Computed values

| Formula | Space group | Theory | Optical absorption per unit volume of a small spherical particle in water between 400 and 700 nm [μm²/μm³] | Optical absorption per unit volume of a small spherical particle in water between 700 and 1350 nm [μm²/μm³] |
|---|---|---|---|---|
| monoclinic intermetallic Au8In2Al | C2/m | r2SCAN | 18 | 2.1 |
| monoclinic intermetallic Ag2Au8In3 | C2/m | r2SCAN | 20 | 2.4 |
| tetragonal intermetallic WPt2Ag | P4/mmm | r2SCAN | 12 | 3.9 |
| monoclinic MgPd3B (magnesium palladium boride) | Cc | r2SCAN | 19 | 6.0 |
| Ti4CuSi4 | C2/m | r2SCAN | 15 | 5.1 |
| tetragonal Ca2Au3Al4Ge (calcium gold aluminum germanide) | P-4m2 | r2SCAN | 21 | 4.4 |
| monoclinic intermetallic Ba2Mg3Pd2 | C2/m | r2SCAN | 29 | 5.9 |
| tetragonal MgRh4B4 (magnesium rhodium boride) | P42/nmc | r2SCAN | 13 | 5.5 |
| orthorhombic intermetallic NiCu3 | Imm2 | r2SCAN | 18 | 4.2 |
| monoclinic intermetallic Ag2Zn3Al7 | P2/m | r2SCAN | 5.0 | 1.6 |
| orthorhombic YRh5As2 (yttrium rhodium arsenide) | Immm | r2SCAN | 14 | 4.1 |
| monoclinic intermetallic Hf2RhAu | C2/m | r2SCAN | 17 | 4.6 |